Simulation summary

r2SCAN+rVV10 run on a-HfO2 (6.7 OH/nm²), reaction [C4H9S]* + HfCpCl3 → Cl* + [C4H9S]Hf(C5H5)Cl2 (HfCpCl3 = trichloro(cyclopentadienyl)hafnium) at a full inhibitor layer of butanethiol (bound by BuSH + OH* → C4H9S* + H2O; 3.3 per nm²), 1.19 nm² periodic slab model (remark: not checked against measurements; from a constrained structure, not a true saddle; one patch of a glass that a learned potential made; the constraint may raise the top; the products lie above the transition state) finished: transition-state level, with the zero of energy at the separated reactants = -0.22 eV